Within HSE06 fit to orders, Sr₂ReO₄ (space group I4/mmm, No. 139) (transition: Néel) is found to have a mean-field Néel temperature T_N from HSE06 energy mapping of 1576 K, a Curie-Weiss temperature from HSE06 energy mapping of -1863 K, a HSE06 spin-wave bandwidth from exchange constants fitted to magnetic orderings of 285 meV and a magnon velocity from HSE06 energy mapping of 111.0 km s⁻¹.
NiWSiO₆ (space group P2₁, No. 4) was studied in r2SCAN+U, where its calculated energy band gap equals 3.18 eV.
Within r²SCAN, Pt₂MnIn (space group I4/mmm, No. 139) is found to have a bulk modulus of 172 GPa.
Within r2SCAN+rVV10, CoBTe₃ (space group C2/m, No. 12) is found to have a net magnetization of 0.11 Bohr magnetons per atom.
Within DD-r2SCANH with spin-orbit coupling, BaCu₂S₂ (space group P3̄m1, No. 164) is found to have a minimum direct energy gap less the fundamental gap with the dielectric-dependent hybrid DD-r²SCANH of 0.23 eV.
Within PBE0, Li2BaCl4 (space group I422) is found to have a ΔEf of -2.28 eV per atom.
Within r²SCAN, ZrGe3 (space group Pmma) is found to have a ρ_calc of 6.63 g/cm3, an E_hull (compound itself excluded from the hull) of 44 meV atom⁻¹, a cohesion energy of 4.76 eV per atom and a total density of states (TDOS) at EF of 0.21 per eV per atom.
Within r²SCAN, MoAgAsS (101̄2) (space group P6₃mc, No. 186) (remark: may be polar) is found to have a γ_surf of 1.25 J m⁻².
Within r²SCAN, Ag₂MgSnS₄ (space group P4̄2m, No. 111) is found to have a shear modulus G of 15 GPa and a Young's modulus E of 42 GPa.
Cu₄SnTe₄ (space group P1̄, No. 2) was studied in r2SCAN+rVV10, where its volume per atom equals 25.3 Å^3/atom.
Sr₂GaSnN₃ (space group P2₁/c, No. 14) was studied in r²SCAN, where its ΔEf equals -0.65 eV per atom.
ScGaAl2O6 (space group R3) was studied in r²SCAN, where its volume per atom equals 9.5 Å^3/atom.
Within r²SCAN, GaNbWO₆ (space group Cmmm, No. 65) (spin-unpolarized) is found to have a ΔEf of -2.36 eV per atom.
LiMoO₃ (space group Cc, No. 9) was studied in r2SCAN+U, where its bulk modulus equals 138 GPa.
CoPd₇Ga₄ (space group Pm, No. 6) was studied in LDA, where its shear modulus G equals 61 GPa and its Young's modulus E equals 165 GPa.
Within r2SCAN+rVV10, Ti₂AuZnSb₃ (space group P6₃mc, No. 186) is found to have a ρ_calc of 7.86 g/cm3, an E_hull (compound itself excluded from the hull) of 219 meV atom⁻¹, a cohesion energy of 3.59 eV per atom and a total density of states (TDOS) at EF of 0.37 per eV per atom.
Ba₃WInP₄ (space group P2₁/c, No. 14) was studied in r²SCAN, where its calculated energy band gap equals 0.00 eV.
Within r²SCAN, NiRuTe4 (space group P-1) is found to have a ΔEf of -0.22 eV per atom.
PtHf2S5 (space group P1) was studied in r2SCAN+rVV10, where its net magnetization equals 0.00 Bohr magnetons per atom.
Within r²SCAN, SrMnF₆ (space group R3̄, No. 148) is found to have a ΔEf of -3.34 eV per atom.
ruthenium diantimonide (space group Pa3̄, No. 205) was studied in r2SCAN+rVV10, where its net magnetization equals 0.00 Bohr magnetons per atom.
Within r²SCAN, MgNi₄Al₆SiO₁₆ (space group I4̄2d, No. 122) is found to have a shear modulus G of 112 GPa and a Young's modulus E of 286 GPa.
Mn₂CrSbS₆ (space group P1̄, No. 2) was studied in r2SCAN+rVV10, where its ΔEf equals -0.71 eV per atom.
Within r2SCAN+rVV10, Li24Zr6O19(O2)5 (space group P1) is found to have a ΔEf of -2.44 eV per atom.